Ca3BiP (space group C2/c, no. 15) by r2SCAN+rVV10 => formation energy per atom -1.20 eV atom⁻¹
Ca2Ni2Cu (space group Immm, no. 71) by r2SCAN => formation energy per atom -0.10 eV atom⁻¹